Computed values

reaction Mo(N(CH3)2)4* + H* → Mo(N(CH3)2)3* + HN(CH3)2* on Mo/Si-terminated tetragonal MoSi2(110) | rev-vdW-DF2 (remark: this method puts whole depositions too far uphill) | ΔE of reaction with adsorbates at infinite separation -0.89 eV
4H-silicon carbide, defect pair of oxygen replacing carbon and oxygen replacing carbon, 4H polytype, charge -1, C1 symmetry, local vibrational mode: the only one found about its light atoms, in a phonon gap | HSE06 at r2SCAN's lattice (remark: its lab check passed, but had no case like this) | harmonic frequency 688 cm⁻¹
gas-phase OA reaction Rh(C₂H₄)₂(acac) + CH₃OH ⟶ RhH(C₂H₄)₂(CH₃O)(acac), acac: acetylacetonate | PBE0-D3(BJ)//ωB97X-D3(BJ) (remark: the same calculation in ωB97M-V missed its lab check on activation energies) | activation enthalpy at 298 K relative to the separated reactants on the singlet surface 158.4 kJ mol⁻¹
a bilayer of GaSe-type Ga2SSe (S-Ga-Ga-Se from the bottom) on H-MoTe2 in AbA AccA stacking, sites lettered from the bottom, anions in capitals, strained to a common lattice | optB86b-vdW (remark: not checked against measurements) | electrostatic potential jump from the vacuum below to the vacuum above 261.6 mV
amorphous TiO2, reaction Ti-O + CH3OH → Ti-OCH3 + H-O of one molecule with one Ti-O bond, at one 1.95 Å bond picked as typical, with the attacked Ti bonded to 6 O, and the leaving O to 3 Ti at angles of 107° and 135° to the bond | PBE0-D3(BJ) on r2SCAN+rVV10 geometries (remark: a learned potential made the glass; the attacked bond doesn't fully break) | computed E_g(Γ) of the product cell 4.93 eV
amorphous In-Ga-Zn oxide (In:Ga:Zn = 1:1:2), O atom (neighbours Zn at 1.91 Å (which has 4 O), Zn at 2.02 Å (4 O), Zn at 2.03 Å (4 O), In at 2.19 Å (5 O)), defect-free, quenched sample 8, 1 eV broadening, energy scale calibrated to ZnO's measured peak | LAK with a full core hole on r2SCAN geometries (remark: such values missed their lab check; a learned potential made the glass) | O K-edge XANES onset energy at σ = 0.25 Mb 532.19 eV | center of gravity of the O K-edge absorption from 528 to 548 eV 538.30 eV | 1st peak energy in O K-XANES (of 3 peaks) 533.7 eV | hν at the 2nd of 3 O K-edge absorption maxima 535.7 eV | position of the 3rd of 3 oxygen K-edge X-ray absorption peaks 538.2 eV
Si(111), with one OH on each top Si atom, ordered monolayer of the aminosilane C14H16F17NSi (O-H* + R-SiMe2(NMe2) → O-SiMe2R* + HNMe2, R = 1H,1H,2H,2H-perfluorodecyl), areal density 2.61 nm⁻², 1-molecule supercell | BEEF-vdW on rev-vdW-DF2 geometries (remark: this kind of calculation missed its lab check; such changes were mostly too negative) | work function change upon coating (vacuum level shift, no band bending) 0.83 eV
Co(tmeda)Cl₂ + NH₂ → Co(CH₃N(CH₂)CH₂CH₂N(CH₃)CH₃)Cl₂ + NH₃ (gas-phase abstraction), tmeda: tetramethylethylenediamine | ωB97X-D3(BJ) | entropy of activation at 298 K and 1 bar relative to the separated reactants on the triplet path -188.6 J/(mol K) | ZPE term in the triplet-channel enthalpy barrier referenced to infinitely separated reactants 7.8 kJ mol⁻¹
gas-phase reaction between SiH₂Cl₂ and atomic Br yielding SiHCl₂ and HBr by abstraction | transition-state theory with Eckart tunneling on PBE0-D3(BJ)//ωB97X-D3(BJ) | log10 rate constant (cm3 molecule-1 s-1, 100 °C, high-P limit) -10.5 | log10 rate constant (cm3 molecule-1 s-1, 200 °C, high-P limit) -10.4 | log10 rate constant (cm3 molecule-1 s-1, 300 °C, high-P limit) -10.4 | log10 rate constant (cm3 molecule-1 s-1, 400 °C, high-P limit) -10.3
the second intermediate in the aqueous cleavage of the Si-Ge bond of Si(OH)F2-GeH3 (a cluster model of SiGe) by F⁻, 3 further explicit waters, etchant at 1 mol/L, associative path; at this point: with the bond broken and a new group on the center | ωB97M-V/SMD//B3LYP-D4 | IAO net charge q(Si) of the central atom 2.12 e | partial charge on the leaving germanium from intrinsic atomic orbital analysis -0.39 e
the second intermediate in the aqueous cleavage of the Si-Si bond of SiF2-Si on an edge of a ten-atom cage cut from silicon and capped with H, as on a (100) face (a cluster model of silicon) by HF2⁻ with NH4⁺, 3 further explicit waters, etchant at 1 mol/L, its parts already together, associative path; at this point: with the bond broken and a new group on the center | ωB97M-V/SMD//B3LYP-D4 | IAO net charge q(Si) of the central atom 1.69 e | partial charge on the leaving silicon from intrinsic atomic orbital analysis -0.41 e
Nb on W's site in amorphous W50Si20N30, mean over sites | RPBE on r2SCAN geometries (remark: not checked against measurements; a learned potential made the glass; some hops don't start from their lowest state; sites were chosen for an easy hop of the host's atom) | E_b(solute–V_W), neighbouring pair, positive for attraction 0.20 eV | E_m into a neighbouring V_W 0.93 eV | vacancy-mechanism activation energy referenced to W self-diffusion, ΔE_m − E_b with E_b positive for attraction -0.48 eV
freestanding (001)-oriented monoclinic Hf₀.₅Zr₀.₅O₂ (P21/c) thin film with a thickness of 6 cation layers, alternating Hf/Zr layers, coverage of 2 HF per 27 Å² surface cell on each side | r2SCAN+rVV10 (remark: not checked against measurements; sensitive to the arrangement of H) | absolute electrostatic potential energy difference between the vacuum regions on either side of the slab 0.47 eV | shift in bulk-based ionization potential from the bare-slab value (averaged over both surfaces) -0.01 eV
SiO₂(101) (α-cristobalite, 4.9 single silanols/nm²), band of the O-H stretch of weakly hydrogen-bonded OH bonded to Hf and Si (one mode per cell) at the reacting site after the step Ga-O-H* + HfCl4 → Ga-O-HfCl3* + HCl (earlier: GaMe3 binds at O-H and loses Me as CH4, then H2O replaces the grafted group's Me with OH, releasing CH4 (twice)), slab model with a cell area of 1.6 nm² | r2SCAN+rVV10 (remark: such values missed their lab check in r2SCAN+rVV10; the product may have lower forms) | harmonic vibrational frequency 3530 cm⁻¹ | harmonic wavenumber ν̃ of the deuterated analogue (D instead of H) 2570 cm⁻¹
third transition state in the aqueous cleavage of the Si-Sb bond of Si(OH)3-SbH2 (a cluster model of antimony-doped silicon) by F⁻, 3 further explicit waters, etchant at 1 mol/L, associative path; at this point: H transfer | B3LYP-D4/C-PCM | Si(central)–Sb(leaving) bond length 4.302 Å | abs(ν_imag) 1212 cm⁻¹
unsupported 6-cation-layer (001) slab cleaved from ferroelectric o-ZrO₂ (Pca21), c polar, 53 Å² 1×2 cell, 2 × (OH⁻ on the P+ surface, H⁺ on the P− surface), 2 Lu replacing Zr in the outermost cation layer at P−, 1 oxygen vacancy per cell | one-shot HSE06 on r2SCAN+rVV10 orbitals and geometries (remark: not checked against measurements; sensitive to the arrangement of H; the k-mesh can miss a band edge; 4f levels left out) | ionization energy at the positive polar face 7.19 eV | E_vac − E_VBM at the negative polar surface 7.10 eV | electron affinity of the positive polar surface 2.23 eV | EA (negative polar face) 2.14 eV | computed band gap (counting any surface states) 4.96 eV
aqueous conversion of [Cd(C2H3O2)(OH)(H2O)3] (octahedral, singlet, ligand bound by 2 carboxyl O) to [Cd(C2H3O2)(OH)(H2O)2] (trigonal bipyramidal, singlet, ligand bound by 2 carboxyl O), balanced by liquid water; ligand, in any protonation state: acetate | ωB97M-V/SMD//B3LYP-D4 with 12 explicit outer waters and a learned potential's vibrations (remark: not checked against measurements; unsure by about 10 kJ/mol) | standard-state Gibbs free energy change (25 °C) 3.0 kJ mol⁻¹
theta-tantalum nitride, zirconium–vacancy pair moving on the tantalum sublattice, path: the lowest for long-range travel | DFT (PBEsol) (remark: a rival form or path lies close; not checked against measurements) | migration barrier at a hydrostatic volumetric strain of -1.5% 4.088 eV | migration barrier at a hydrostatic volumetric strain of +1.5% 3.884 eV | hopping barrier for (001) biaxial strain of -2% 4.350 eV | hopping barrier for (001) biaxial strain of +2% 3.531 eV | diffusion barrier for the most favourable orientation under uniaxial [100] loading, strain -1% 3.977 eV | diffusion barrier for the most favourable orientation under uniaxial [100] loading, strain +1% 3.877 eV
amorphous In-Zn oxide (In:Zn = 1:5), H atom (neighbours Zn at 1.63 Å (which has 3 O), In at 1.88 Å (5 O), Zn at 2.19 Å (4 O); nearest O at 2.56 and 2.62 Å) at interstitial H (charge -1; as H on metal; nearest metals Zn at 1.6 Å, In at 1.9 Å, Zn at 2.2 Å, Zn at 3.1 Å and In at 3.2 Å) | HSE06 on r2SCAN geometries (remark: such values missed their lab check, which had only other elements; a learned potential made the glass; usually not the lowest form at this charge; includes a lasting rearrangement of the glass) | C_Q (e²qQ/h) of ²H 0.079 MHz | EFG asymmetry parameter η 0.30
interstitial-type Ga defect near the boundary of non-crystalline Al₂O₃ on non-crystalline InGa₃Zn₂O₈, 5.2 Å from interface 2 in a-Al₂O₃, bonded to 4 O for q = +3 and to 1 O for q = +1 | HSE06 hybrid DFT (remark: one site in one model; one charge is only metastable; this method missed its lab check; includes rebonding) | Franck–Condon (vertical) transition level from charge +2 to +3, above E_v of a-InGa₃Zn₂O₈ 1.36 eV | Franck-Condon relaxation energy in charge state +3 after the vertical transition from +2 2.23 eV | ΔQ (+3/+2) 9.1 amu^½ Å
bromellite (beryllium oxide), bismuth replacing beryllium | r2SCAN with HSE06 band edges (remark: spin-orbit coupling matters here, and is left out; an unsure finite-size correction; the host's gap may be too narrow) | (3+/2+) CTL above the VBM 1.03 eV | (3+/2+) CTL below the CBM 8.53 eV | (2+/+) CTL above the VBM 1.98 eV | (2+/+) CTL below the CBM 7.58 eV | (2−/3−) CTL above the VBM 8.08 eV | (2−/3−) CTL below the CBM 1.49 eV
amorphous In-Ga oxide (In:Ga = 1:2), O atom (bonded to 2 In and 1 Ga; to 3 In and 1 Ga without the defect; 1.53 Å from the defect) at interstitial H (charge +1; as a hydroxyl; nearest metals Ga at 2.3 Å, In at 2.4 Å, In at 2.6 Å, Ga at 2.7 Å and In at 2.9 Å) | LAK on r2SCAN geometries (remark: such values missed their lab check; a learned potential made the glass) | ¹⁷O quadrupolar coupling constant C_Q 3.45 MHz
antipolar orthorhombic (Pbca) ZrO2 with uncompensated vacancies on 3.12% of the O sites, clamped to the polar phase's (111) plane at +2% biaxial strain, in its own lowest orientation, Zr32O62 cell | DFT-LDA (remark: not checked against measurements) | minimum pseudocubic lattice parameter 5.042 Å | intermediate pseudocubic lattice constant 5.047 Å | maximum pseudocubic lattice parameter 5.254 Å
WCl₅⁻ formation by DEA to WCl₅·THF with loss of THF in the gas phase, thf: tetrahydrofuran | ωB97M-V//ωB97X-D3(BJ) (remark: not checked against measurements) | minimum energy thermochemically required for the reaction at 0 K -2.48 eV
indium phosphide, defect pair of magnesium replacing indium and a phosphorus antisite on the indium site, charge state -1, C1 symmetry | HSE06 at r2SCAN's lattice (remark: further local modes may be missing) | average distance between the defect P atom and 3 neighboring P atoms (64-site supercell, single k-point) 2.254 Å | average Mg–P bond length (3 bonds of the defect Mg, 64-site supercell, single k-point) 2.532 Å
Sb atom at the [1-210]-axis symmetric tilt grain boundary on the (10-12) plane of hcp Ru, area per solute atom of 0.69 nm² | r2SCAN meta-GGA (remark: this method missed its lab check) | minimum segregation energy over all sites, relative to a substitutional site in bulk Ru (negative if bound) -0.37 eV
a-InGaZnO (In:Ga:Zn = 3:1:1), O atom (bonded to 1 In, 1 Ga and 1 Zn; 2.92 Å from the defect) at an O vacancy (charge 0; the missing O was bonded to 4 In; nearest metals In at 1.8 Å, In at 2.1 Å, In at 2.4 Å, In at 2.6 Å and In at 3.8 Å) | r2SCAN meta-GGA (remark: not checked against measurements; a learned potential made the glass; with the core hole its sign may differ) | O 1s BE shift (initial state only) vs. mean O BE of the defect-free film -0.02 eV | O 1s binding energy shift in the initial-state approximation, relative to the same atom without the defect 0.24 eV
cubic indium oxide, ruthenium replacing indium, In site surrounded by 6 O atoms averaging 2.18 Å away, m_tot(q = +2) = 3 μB, m_tot(q = +1) = 2 μB | DD-r2SCAN (remark: such values missed their lab check) | Franck–Condon shift d_FC in charge state +2, from the geometry of charge state +1 0.76 eV | Huang–Rhys factor in charge state +2, starting from the geometry of charge state +1 15 | effective harmonic phonon energy of the q = +2 potential energy curve in the +2/+1 configuration coordinate diagram 46 meV | Franck–Condon shift d_FC in charge state +1, from the geometry of charge state +2 0.76 eV | Huang–Rhys factor in charge state +1, starting from the geometry of charge state +2 15 | effective harmonic phonon energy of the q = +1 potential energy curve in the +2/+1 configuration coordinate diagram 45 meV
initially bare TiN(100), then modified (N replaced by 3 F: 1.4 per nm²), recoil ejection of Ti from the surface, kick along the outward normal to the Ti atom, which has 4 Ti-N and 1 Ti-F bonds to the surface and lies 2.04 Å below the highest atom, 0.71 nm² cell at 0 K, one trajectory after a recoil of 9.235 eV | r2SCAN molecular dynamics | force on titanium directed back towards the surface at 87.82 fs 0.92 eV/Å | force on titanium directed back towards the surface at 107.47 fs 0.87 eV/Å | force on titanium directed back towards the surface at 132.73 fs 0.47 eV/Å | force on titanium directed back towards the surface at 160.8 fs 0.18 eV/Å
elementary step cyclo[CH₂CH₂CH₂CH₂CH₂]* → cyclo[CH₂CH₂CH₂CH₂CH]* + H* on the Si/Ti-terminated Ti₅Si₃(0001) surface | rev-vdW-DF2 (remark: not checked against measurements; the program warned about an electronic state) | ΔE of reaction with adsorbates at infinite separation -2.00 eV
Sc at the Σ17 (530)[001] symmetrical tilt grain boundary in body-centred cubic Mo, solute swapped for a Mo atom 3.6 Å from the plane of the boundary, one per 0.87 nm² of boundary area | r2SCAN meta-GGA (remark: this method missed its lab check) | segregation energy ΔE_seg from a bulk Mo substitutional site (negative if bound) 0.25 eV
AlN(10-10), with one NH2 on each top Al and one H on each top N, etch step *NH + HI(g) → I (held as an anion, near the surface but with no covalent bond to it) + *NH-H (HI splitting its H-I bond), 0.93 nm² cell | r2SCAN+rVV10 | E_HOMO − E_vac of the slab before reaction -5.28 eV | slab conduction band minimum (CBM) including surface states, relative to vacuum, before reaction -1.14 eV